Calculated properties

| crystal | space group | theory | remark | magnetic moment [μB/atom] |
|---|---|---|---|---|
| CsNaSc2Ir10Ge4 | P4/mmm | DFT (r2SCAN) | - | 0.00 |
| Co$_{5}$Al$_{3}$ intermetallic | P4/mmm | DFT (r2SCAN) | - | 0.74 |
| Ta$_{8}$SbSe | P4mm | DFT (r2SCAN) | - | 0.00 |
| calcium manganese tin oxide Ca$_{27}$Mn$_{4}$SnO$_{32}$ | Cmmm | r2SCAN+U | - | 0.00 |
| Mg3AgB4 | P-6m2 | DFT (r2SCAN) | - | 0.00 |
| KSr$_{2}$Y$_{2}$Ge$_{2}$O$_{8}$(AsO$_{4}$) | P2$_{1}$/m | hybrid DFT (HSE06) | - | 0.00 |
| La3IrO6 | Ia-3 | hybrid DFT (HSE06) | - | 0.00 |
| beta-Ba$_{3}$Ge$_{4}$ | - | DFT (r2SCAN) | - | 0.00 |
| Ca9CdO10 | C2/m | DFT (r2SCAN) | - | 0.00 |
| BaLaYSnOS | P4/mmm | r2SCAN+rVV10 | - | 0.00 |
| W$_{2}$ReRh$_{3}$ intermetallic | P2/c | DFT (r2SCAN) | - | 0.00 |
| Ba$_{3}$Ge$_{5}$Si | P31m | r2SCAN+rVV10 | - | 0.00 |
| potassium calcium indium iodide KCaInI$_{4}$ | Pnma | DFT (r2SCAN) | - | 0.00 |
| CsLiTi$_{2}$Ir$_{11}$Sb$_{2}$ | P4/mmm | DFT (r2SCAN) | - | 0.00 |
| NbSe$_{3}$Br | P$\bar{1}$ | r2SCAN+rVV10 | - | 0.00 |
| gold gallium oxide AuGaO$_{2}$ | P4$_{2}$/mmc | DFT (r2SCAN) | - | 0.00 |
| Ti6Sn2N | Fm-3m | DFT (r2SCAN) | - | 0.00 |
| potassium actinium telluride KAcTe$_{2}$ | R$\bar{3}$m | r2SCAN+rVV10 | - | 0.00 |
| copper arsenide Cu$_{3}$As | P6$_{3}$/mmc | rev-vdW-DF2 | - | 0.00 |
| Co$_{6}$ZnGa$_{5}$ intermetallic | P$\bar{3}$m1 | DFT (r2SCAN) | - | 0.00 |
| ordered In$_{0.9}$Al$_{0.1}$Sb$_{0.2}$As$_{0.8}$ | P$\bar{4}$ | r2SCAN+rVV10 | - | 0.00 |
| lithium aluminum oxide LiAlO$_{2}$ | I4$_{1}$/amd | DFT (r2SCAN) | - | 0.00 |
| BaMg$_{2}$PtCu intermetallic | P4/nmm | DFT (r2SCAN) | - | 0.00 |
| KV2O5 | P21/m | DFT (PBEsol) | - | 0.00 |
| potassium copper sulfide KCu$_{5}$S$_{3}$ | Cmcm | DFT (r2SCAN) | - | 0.00 |
| cesium yttrium nitride CsY$_{30}$N$_{30}$ | Fmmm | r2SCAN+rVV10 | - | 0.00 |
| Al$_{3}$SbTe$_{2}$Se | Cmc2$_{1}$ | r2SCAN+rVV10 | - | 0.00 |
| Zr$_{3}$SeS$_{4}$ | R$\bar{3}$m | DFT (r2SCAN) | - | 0.00 |
| HfTi$_{2}$Ta$_{2}$C$_{4}$As | P6$_{3}$/mmc | DFT (PBEsol) | - | 0.00 |
| La23TcO24(O2)12 | Pm | DFT (r2SCAN) | the magnetic order is undecided | 0.06 |
| CoO2 | R-3m | HSE06+D3 | - | 0.00 |
| ScIrGa intermetallic | Pnma | DFT (r2SCAN) | - | 0.00 |